{"formula": "tetragonal SnZrCa2O6", "sg": "I4/m", "xc": "SevenNet-l3i5 (machine-learned potential)", "minimum optical phonon frequency ω_min at the Γ point (imaginary modes negative) [cm⁻¹]": -169.9}
{"formula": "L12 AuAg3", "sg": "Pm-3m", "xc": "PBEsol", "crystal density [g/cm^3]": 12.97, "mean nearest-neighbour distance [Å]": 2.867, "unit-cell parameter a [Å]": 4.055, "avg. NN distance at the Au site (12 neighbors) [Å]": 2.867}